Simulation summary

Nb on Zr's site next to a vacancy of O in monoclinic ZrO2 (P21/c) (in its lowest form at each charge) was studied in HSE06 hybrid DFT (remark: not checked against measurements), where its formation energy change ΔE_form at the VBM for defect charge +1 and a -1.5% hydrostatic change in cell volume equals -107 meV, its formation energy change ΔE_form at the VBM for defect charge +1 and a +1.5% hydrostatic change in cell volume equals 92 meV, its formation energy at -2% (001) biaxial strain relative to the unstrained crystal, charge state +1, Fermi level at the valence band maximum equals -290 meV, its formation energy at +2% (001) biaxial strain relative to the unstrained crystal, charge state +1, Fermi level at the valence band maximum equals 150 meV, its ΔEf (q = +1, EF = E_VBM) at -1% strain under uniaxial stress along [100] equals -56 meV and its ΔEf (q = +1, EF = E_VBM) at +1% strain under uniaxial stress along [100] equals 54 meV.
The P–Sc complex (PC–ScSi) in 4H-SiC (minimum-energy configuration at every charge state) was studied in HSE06 hybrid DFT (remark: not checked against measurements), where its formation energy change ΔE_form at the VBM for defect charge +1 and a -1.5% hydrostatic change in cell volume equals 428 meV, its formation energy change ΔE_form at the VBM for defect charge +1 and a +1.5% hydrostatic change in cell volume equals -418 meV, its formation energy at -2% (001) biaxial strain relative to the unstrained crystal, charge state +1, Fermi level at the valence band maximum equals 1360 meV, its formation energy at +2% (001) biaxial strain relative to the unstrained crystal, charge state +1, Fermi level at the valence band maximum equals -1149 meV, its formation enthalpy change of the defect in charge state +1 with uniaxial loading along [100] to -1% strain, preferred orientation, Fermi energy at the valence-band edge equals 308 meV and its formation enthalpy change of the defect in charge state +1 with uniaxial loading along [100] to +1% strain, preferred orientation, Fermi energy at the valence-band edge equals -223 meV.